Computed values

Formula & Symmetry & System & Method & Remark & Result \\
\hline
reaction Ru(C2H5)Cp(CO)2* + O* → Ru(C2H5)Cp(CO)* + CO2* on Ru(10-11) & - & - & rev-vdW-DF2 & this method puts whole depositions too far uphill; a bond is so stretched that an adsorbate may be little more than its pieces & energy change of the surface reaction, each species adsorbed on its own 0.07 eV \\
diamond-cubic germanium & Fd-3m & $\mathrm{v_{Ge}}$-$\mathrm{v_{Ge}}$, total spin moment of 2 μB in the -2 charge state and 1 μB in the -3 charge state & HISS & the spin is unsure & ΔQ (-2/-3) 4.69 amu^½ Å; largest atomic displacement between the -2 and -3 charge states 0.22 Å \\
RuCp2 adsorbed on 4H-SiC(000-1), with one H on each top C atom & - & coverage 1.02 per nm², intact & rev-vdW-DF2//r²SCAN+rVV10 & not checked against measurements & E$_{ad}$ (negative values indicate attraction to the surface) -0.43 eV \\
F-terminated Si(100)-(2×1), one F per dimer atom & - & etch step Br(g) → Br (on its neighbour Si), with the surface's Si-Si parted (the first reaction of Br• near the Si-Si dimer bond of (*Si)2(*SiF)SiF), simulation cell with a 1.18 nm² cross-section parallel to the surface & HSE06-D3(BJ)//r²SCAN+rVV10 & this method missed its lab check on barriers; a barrierless path may exist; a lower path may exist; another bond may react more easily; its electronic state is in doubt; other bonds change too; semilocal DFT tends to lower or remove radicals' barriers; the etchant has already bound at the start; the path was followed in a higher electronic state; the saddle may be that of another motion; without the halogen atom's spin-orbit coupling & TS energy relative to separated reactants -0.69 eV \\